First-principles data

crystal  case  theory  remark  adsorption energy (negative if bound) [eV]
SiMe3(OMe) adsorbed on amorphous SiO2 with 4.1 OH per nm²  coverage 0.69 per nm², intact  RPA@PBEsol//r2SCAN+rVV10  not checked against measurements; one small patch, and a learned potential made the glass; the surface is metastable, as it has a lower form  -0.81
dicobalt hexacarbonyl tert-butylacetylene adsorbed on Si(110), with one H on each top Si atom  coverage 0.60 per nm², intact  ωB97M-V//r2SCAN+rVV10  not checked against measurements  -0.81